{"compound": "LaRuIrAsP", "space_group": "#20", "method": "MACE-MPA-0 (machine-learned potential)", "remark": "doubtful: it relaxed to a cell whose proportions differ from the given one's by over 8%", "aggregate shear-wave velocity VS [km/s]": 2.015, "Debye temperature (elastic) [K]": 255.5}
{"compound": "MgMnNi2N", "space_group": "P4/mmm", "method": "DFT-PBEsol", "aggregate shear-wave velocity VS [km/s]": 3.688, "Debye temperature (elastic) [K]": 551.9}
{"compound": "Mg3Zn2CdS3Se3", "space_group": "#8", "method": "PET-OMAD-S (machine-learned potential)", "aggregate shear-wave velocity VS [km/s]": 2.208, "Debye temperature (elastic) [K]": 258.4}
{"compound": "MnCoPt4Ni8", "space_group": "#2", "method": "MACE-MPA-0 (machine-learned potential)", "aggregate shear-wave velocity VS [km/s]": 2.548, "Debye temperature (elastic) [K]": 364.5}
{"compound": "ordered Zn0.5Cd0.5S0.25Se0.5Te0.25", "space_group": "#38", "method": "Stillinger-Weber (force field)", "aggregate shear-wave velocity VS [km/s]": 2.426, "Debye temperature (elastic) [K]": 272.5}
{"compound": "CuI2Cl", "space_group": "P21/m", "method": "DFT (LDA)", "aggregate shear-wave velocity VS [km/s]": 1.454, "Debye temperature (elastic) [K]": 162.6}
{"compound": "BaGeAsP", "space_group": "I212121", "method": "DFT-PBEsol", "aggregate shear-wave velocity VS [km/s]": 2.038, "Debye temperature (elastic) [K]": 227.6}
{"compound": "Al4P3N", "space_group": "Pm-3m", "method": "DFT-PBEsol", "aggregate shear-wave velocity VS [km/s]": 4.818, "Debye temperature (elastic) [K]": 657.2}
{"compound": "ordered Mg0.25Hg0.25Zn0.5Se0.75S0.25", "space_group": "#8", "method": "DFT (r2SCAN)", "aggregate shear-wave velocity VS [km/s]": 1.994, "Debye temperature (elastic) [K]": 230.0}
{"compound": "ordered Na0.75Li0.25BeSb", "space_group": "#107", "method": "PET-OMAD-S (machine-learned potential)", "aggregate shear-wave velocity VS [km/s]": 2.068, "Debye temperature (elastic) [K]": 250.2}
{"compound": "Mg2Al3GaS4Se4", "space_group": "P1", "method": "PET-OMAD-S (machine-learned potential)", "aggregate shear-wave velocity VS [km/s]": 2.461, "Debye temperature (elastic) [K]": 285.6}
{"compound": "Fe2CoNi5", "space_group": "#65", "method": "PET-OMat-S (machine-learned potential)", "aggregate shear-wave velocity VS [km/s]": 3.301, "Debye temperature (elastic) [K]": 491.7}
{"compound": "Sc2PN", "space_group": "#123", "method": "DFT-PBEsol", "aggregate shear-wave velocity VS [km/s]": 5.032, "Debye temperature (elastic) [K]": 674.1}
{"compound": "Ag3Zn6Ga2BO12", "space_group": "I222", "method": "MACE-MPA-0 (machine-learned potential)", "aggregate shear-wave velocity VS [km/s]": 2.443, "Debye temperature (elastic) [K]": 354.5}
{"compound": "NbMoCuAl3", "space_group": "#186", "method": "PET-OMat-S (machine-learned potential)", "aggregate shear-wave velocity VS [km/s]": 3.777, "Debye temperature (elastic) [K]": 508.5}
{"compound": "ordered W1.5Mo0.5TaAl", "space_group": "#6", "method": "hybrid DFT (HSE06)", "aggregate shear-wave velocity VS [km/s]": 3.052, "Debye temperature (elastic) [K]": 402.8}
{"compound": "SrCaAg2O4", "space_group": "P-1", "method": "DFT (r2SCAN)", "aggregate shear-wave velocity VS [km/s]": 2.647, "Debye temperature (elastic) [K]": 362.5}
{"compound": "BaSrLa2Co4O10", "space_group": "I4/mmm", "method": "SevenNet-l3i5 (machine-learned potential)", "aggregate shear-wave velocity VS [km/s]": 1.722, "Debye temperature (elastic) [K]": 244.9}
{"compound": "Ni8CuAg5", "space_group": "#38", "method": "MACE-MPA-0 (machine-learned potential)", "aggregate shear-wave velocity VS [km/s]": 2.369, "Debye temperature (elastic) [K]": 331.4}
{"compound": "LaYCu2Hf4N8", "space_group": "#38", "method": "DFT (r2SCAN)", "aggregate shear-wave velocity VS [km/s]": 3.531, "Debye temperature (elastic) [K]": 505.1}
{"compound": "Al4Te3SSe2", "space_group": "Cm", "method": "PET-MAD-S 1.6 (machine-learned potential)", "aggregate shear-wave velocity VS [km/s]": 1.670, "Debye temperature (elastic) [K]": 175.4}
{"compound": "Sr4Mg2BiP3", "space_group": "#8", "method": "PET-OMat-S (machine-learned potential)", "aggregate shear-wave velocity VS [km/s]": 2.470, "Debye temperature (elastic) [K]": 264.2}
{"compound": "CePd2Al7In", "space_group": "Cm", "method": "PET-OMat-S (machine-learned potential)", "aggregate shear-wave velocity VS [km/s]": 2.772, "Debye temperature (elastic) [K]": 347.8}
{"compound": "ordered AgFeRh4Al0.5Ga1.5", "space_group": "#139", "method": "PET-OMat-S (machine-learned potential)", "aggregate shear-wave velocity VS [km/s]": 2.510, "Debye temperature (elastic) [K]": 345.8}